First-principles data

1. rhombohedral Al6Si5 in R-3c, -1.6% biaxial strain in the (0001) plane: DD-RSH-CAM calculated energy band gap 0.58 eV
2. orthorhombic MgSe in Pmmn: LDA calculated energy band gap 2.48 eV [experiment: MgSe (zincblende, F-43m): band gap 4.0 eV]
3. rhombohedral Mg2Pb2SnS5 in R3m, +2.4% uniaxial strain along [0001]: HISS calculated energy band gap 0.74 eV
4. fcc Ca in Fm-3m, -1.5% uniaxial strain along [111]: HSE06 calculated energy band gap 0.00 eV [experiment: unstrained Ca (fcc, Fm-3m): band gap 0 eV (a metal, no gap)]
5. rhombohedral Hg2Zn4S5Se in R3m, +2% biaxial strain in the (0001) plane, other dimensions held: PBEsol calculated energy band gap 0.47 eV
6. Ta2NbB6 in P6/mmm: rev-vdW-DF2 calculated energy band gap 0.00 eV
7. orthorhombic CaIn2Te4 in Cccm: AM05 calculated energy band gap 0.85 eV
8. triclinic Na2Au2Ba2TeSe3 in P1: DSH calculated energy band gap 3.33 eV
9. ZrMoSe3Te in P3m1, +1% biaxial strain in the (0001) plane, other dimensions held: r²SCAN+rVV10 calculated energy band gap 0.00 eV
10. rhombohedral LaSF in R-3m: AM05 calculated energy band gap 2.74 eV [experiment: LaSF (tetragonal, PbFCl type, P4/nmm): optical gap 3.0 eV (diffuse reflectance)]
11. orthorhombic ZrSnO4 in Cmmm: HISS calculated energy band gap 4.86 eV
12. monoclinic MgPb3SeSTe2 in Pm: HSE06 calculated energy band gap 1.49 eV
13. rhombohedral NaAuF2 in R-3m: evGW0@r²SCAN calculated energy band gap 3.69 eV
14. Zr4MgSiC2 in P-6m2: SCAN+rVV10 calculated energy band gap 0.00 eV
15. monoclinic TiPt3S3Se5 in Pm, on the lattice of ZrPt3S3Se5: LDA (remark: doubtful: the gap is so narrow that the bands may be crossed or inverted) calculated energy band gap 0.06 eV
16. hexagonal CsLiSe in P-6m2, on the lattice of CsLiS: DD-PBE0 calculated energy band gap 3.60 eV